{"compound": "Ag2Au2In3Sn5", "space_group": "Fmm2", "method": "HISS", "cell volume per atom [Å3/atom]": 24.6}
{"compound": "PbCdZn6Se8", "space_group": "P-42m", "method": "DFT (r2SCAN)", "direction-averaged hole mass mh (harmonic mean) [m0]": 0.727}
{"compound": "Cd2Pb4Se5Te", "space_group": "P-3m1", "system": "+1.5% biaxial strain in the (0001) plane", "method": "r2SCAN+SOC", "cell volume per atom [Å3/atom]": 28.4}
{"compound": "Ga4LaSr", "space_group": "I-4m2", "method": "PET-MAD-S 1.6 (machine-learned potential)", "min. optical phonon freq. at Γ (imag. as negative) [cm⁻¹]": 33.83}
{"compound": "TiNi2", "space_group": "Fd-3m", "system": "-0.8% uniaxial strain along [001]", "method": "DFT (LDA)", "cell volume per atom [Å3/atom]": 11.7}
{"compound": "CHgP2", "space_group": "P21/c", "method": "DFT (LDA)", "remark": "doubtful: it includes the strain energy of another functional's geometry", "enthalpy of formation [eV/atom]": 0.71}
{"compound": "Ca2Pd3Ga", "space_group": "R-3m", "method": "MACE-MPA-0 (machine-learned potential)", "elastic constant C44 [GPa]": 24.03, "ν_VRH": 0.308, "isotropic aggregate VP [km/s]": 4.325, "polycrystalline transverse sound velocity [km/s]": 2.277, "θD from the mean sound velocity [K]": 282.5}
{"compound": "dhcp Au", "system": "started as P63/mmc", "method": "RPA@r2SCAN", "structural energy difference ΔE relative to the fcc phase [meV/atom]": 14.28}
{"compound": "Mg2CdZnSe4", "space_group": "R3m", "method": "DFT (r2SCAN)", "effective mass of electrons [m0]": 0.24}
{"compound": "VCo3Al2", "space_group": "P4/mmm", "method": "MS2", "remark": "doubtful: it includes the strain energy of another functional's geometry", "enthalpy of formation [eV/atom]": -0.54}
{"compound": "In6O12W", "space_group": "R-3", "system": "+3% biaxial strain in the (0001) plane", "method": "PET-OMAD-S+D3(BJ) (machine-learned potential)", "strain energy Es [meV/atom]": 16.53, "mean biaxial stress (tension positive) [GPa]": 6.850}
{"compound": "BaNiOS3Sr2", "space_group": "C2/c", "method": "hybrid DFT (HSE06)", "remark": "doubtful", "calculated energy band gap [eV]": 2.01}